Calculated properties

Within ωB97M-V//r²SCAN+rVV10, a neutral Sc atom on Al's site in clean Al-adatom AlN(0001)-(2×2) surface (1.00 nm² surface cell) (remark: r2SCAN+rVV10 missed its lab check; its electronic state is in doubt) is found to have a segregation energy from the fifth atomic layer to an adatom-bearing site in the top atomic layer (negative if favorable) of -0.37 eV.